DFT results

Formula & Space group & System & Theory & Remark & Result \\
\hline
cubic ZrC & Fm$\bar{3}$m, cubic & vacancy-mediated migration of osmium, on C's site, paired with a vacancy of C, rich limits set by the pure elements or spontaneous vacancies, ignoring other compounds & r2SCAN meta-GGA & this method missed its lab check; diffusion in real samples may be far faster & Zr-rich activation energy for diffusion via equilibrium vacancies 1.66 eV; C-rich activation energy for diffusion via equilibrium vacancies 2.80 eV \\
Ni2Al3 & P-3m1 & Hf migration by the vacancy mechanism, starting from Hf on Ni's site and a vacancy of Ni, whose lowest pair has Hf moved to Al's site, rich limits set by the pure elements or spontaneous vacancies, ignoring other compounds & PBEsol on r²SCAN geometries & the same calculation in r2SCAN missed its lab check; may not be converged with the cell's size; an upper bound; diffusion in real samples may be far faster & Ni-rich activation energy for diffusion via equilibrium vacancies 2.64 eV; Al-rich activation energy for diffusion via equilibrium vacancies 1.09 eV \\